First-principles data

| compound | symmetry | case | theory | remark | result | expt. |
|---|---|---|---|---|---|---|
| BaIrO5 | P-1 | Ni_Ir, substituted fraction x = 1/4 | DFT (LDA) | - | density of states within about 0.4 eV of the Fermi energy 0.544 states/eV per atom; spin polarisation of the electronic states near the Fermi level -39.12 %; cell spin magnetic moment 2.373 Bohr magnetons; maximum spin magnetic moment on a single atom 0.665 Bohr magnetons | - |
| MgSc3Au2 | P4/mmm | Au_Sc^{0} (14-fold site), 54-atom cell, chemical potentials of the pure elements | SevenNet-0 (machine-learned potential) | - | E_form 0.14 eV | - |
| Pd2Au5Ag2 | C2/m | (001) surface, 8.1 Å film | PET-OMAD-S (machine-learned potential) | - | specific surface energy 1.34 J m-2 | - |
| IrPdCo2Si2 | P4mm | - | DFT (r2SCAN) | - | bulk modulus B_0 221 GPa | - |
| niobium(II) sulfide | P-3m1 | Mo_Nb, substituted fraction x = 1/18 | DFT (PBEsol) | - | density of states within about 0.4 eV of the Fermi energy 0.611 states/eV per atom | - |
| MnVP2O8F2 | P-1 | Vac_O^{0} (site 2 of 4), 28-atom supercell | DFT (PBEsol) | - | cell spin magnetic moment 10 Bohr magnetons; maximum spin magnetic moment on a single atom 3.369 Bohr magnetons | - |
| ZrTiPd2(110) surface | P4/mmm | d_slab = 10.8 Å | DFT (PBEsol) | - | specific surface energy 1.73 J m-2 | - |
| Mg2FeH6 | Fm-3m | neutral Fe vacancy, 36-atom cell | DFT (r2SCAN) | - | mean radial displacement of the defect's first coordination shell (positive outward) -0.138 angstrom; largest displacement of a host atom 0.138 angstrom | - |
| Ba4Zn | I4/m | - | optB88-vdW | - | density of states within about 0.4 eV of the Fermi energy 1.099 states/eV per atom | - |
| LaCoBN(100) surface | P4/nmm | d_slab = 9.2 Å | DFT (PBEsol) | - | density of states within about 0.2 eV of the Fermi energy 0.356 states/eV per atom | - |
| Sc2BiSbTe6 | Cm | Sc_i^{0}, 30-atom cell, chemical potentials of the pure elements | DFT (LDA) | doubtful: it includes the strain energy of another functional's geometry | E_form -1.72 eV | - |
| europium(10-11) surface | P6_3/mmc | d_slab = 11.6 Å | PBEsol+U | - | calculated energy gap 0.00 eV | bulk Eu (phase not stated): band gap = 0 eV (metallic, no gap) |
| diarsenic pentasulfide | C2/c | I_S (site 2 of 3), substituted fraction x = 1/20 | DFT (LDA) | doubtful | cell spin magnetic moment 0.403 Bohr magnetons; maximum spin magnetic moment on a single atom 0.057 Bohr magnetons | - |
| RbGaSbH | P3m1 | neutral Rb interstitial, 36-atom cell, from the pure elements | MS0 | doubtful: it includes the strain energy of another functional's geometry | E_form 2.15 eV | - |
| Ca3Pt2Au(100) surface | Cmmm | d_slab = 7.4 Å | DFT (PBEsol) | - | density of states within about 0.2 eV of the Fermi energy 0.338 states/eV per atom | - |
| NbFeCo4 | F-43m | - | PBEsol+DMFT | - | largest paramagnetic-state d-shell local moment at long times 2.483 Bohr magnetons; largest instantaneous d-shell magnetic moment 2.723 Bohr magnetons | - |
| Re3As7 | Im-3m | Ge substituting for As (next to 1 As and 3 Re), 1 in 28 | DFT (r2SCAN) | - | density of states within about 0.4 eV of the Fermi energy 0.418 states/eV per atom | - |
| VIr3(0001) surface | P6_3/mmc | d_slab = 6.5 Å | hybrid DFT (HSE06) | - | workfunction 5.53 eV | - |
| PdNiCu | I4mm | - | DFT (PBEsol) | - | net spin moment 0.22 μ_B/atom | - |
| LiBaP | P63/mmc | neutral F interstitial, 24-atom cell, from the pure elements | optPBE-vdW | - | E_form -3.97 eV | - |
| Nb3Pd2 | I4/mmm | (101) surface, 11.0 Å film | MS-B86bl | - | workfunction 4.10 eV | - |
| CaMgGe | Pnma | - | DFT (r2SCAN) | - | calculated energy gap 0.20 eV | - |
| Ba4As2ClI | P2/m | neutral As interstitial, 32-atom cell, from the pure elements | DFT (PBEsol) | - | E_form 1.07 eV | - |
| Sr2Sb2Te(101) surface | I4/mmm | d_slab = 8.3 Å | hybrid DFT (HSE06) | - | ionization energy 2.94 eV | - |